First-principles data

ordered Cd₀.₄Hg₀.₄Zn₀.₂Se (R3m), +1.2% biaxial strain in the (10-10) plane by PET-OMat-S (machine-learned potential) -> strain energy per atom 1.852 meV per atom, average in-plane normal stress (+ tensile, − compressive) 0.837 GPa
Ta₃WN₄ (P-6m2) by rev-vdW-DF2 -> formation energy from the elements -1.1 eV/atom
GeSb₂Se₄ (R-3m), -2.25% uniaxial strain along [0001] by rev-vdW-DF2 -> calculated energy gap 0.0 eV
BeCd₃Te₄ (R3m) by PBEsol (remark: without LO-TO splitting) -> highest-frequency Γ mode without LO–TO splitting 461 cm-1
Sr2CoAuP2 (P-6m2) by PET-OMat-S (machine-learned potential) -> atomic volume 22 Å3/atom
TiO₃ (R-3m) by HSE06 -> calculated energy gap 0.0 eV
ordered SrAl₁.₅Ga₂.₅S₇ (P1) by PBEsol -> formation energy from the elements -1.1 eV/atom
Sr₂MgO₂ClBr (I4mm) by PBEsol -> static k value 10